Calculated properties

## amorphous TiO2 with 4.1 OH per 100 Å² of surface, tricarbonyl(trimethylenemethane)ruthenium adsorbed on a full inhibitor layer of acetylacetone (enol) (bound by Hacac + OH* → C5H7O2* + H2O; 2.0 per nm²), less one molecule per cell,, lateral cell area: 1.46 nm²
r2SCAN+rVV10 results
remark: one patch of a glass that a learned potential made
nearest-neighbor distance from the molecule's O to surface Ti: 3.26 Å
z-position of the precursor Ru relative to the top heavy atom of the undisturbed layer: -0.9 Å
q_Bader of the adsorbed molecule: -0.01 e

## wurtzite GaN containing 33.3 at.% lanthanum relative to total cations, (0001) thin film under 0% biaxial strain, one quasirandom Ga32La16N48 supercell
PBEsol results
remark: not checked against measurements
thickness-extensional coupling factor squared, k_t²: 3.4 %

## gaseous SnMe3(CH2Ph)⁻, doublet, anion of: (benzyl)trimethyltin
ωB97X-D3(BJ) results
remark: the ion is at best metastable
length of the shortest bond between central Sn and ligand C: 2.190 Å
longest Sn(center)–C(ligand) distance: 2.427 Å
C-Sn-C bond angle (min.): 93 degrees
max. bond angle C-Sn-C: 161 degrees

## Ti(CH3C(CH2)CH3)I3 adsorbed on Al-terminated Al3Ti(110)
rev-vdW-DF2 results
remark: some starts fell apart, so it may be short-lived
minimum adsorbate–surface Ti–Al distance: 2.74 Å
shortest Ti_ads–Ti_surf distance: 2.80 Å
minimum adsorbate–surface C–Al distance: 2.08 Å
minimum adsorbate–surface I–Al distance: 2.72 Å
Ti–C bond length in the adsorbate: 2.45 Å
max. C-C bond length (adsorbate): 1.55 Å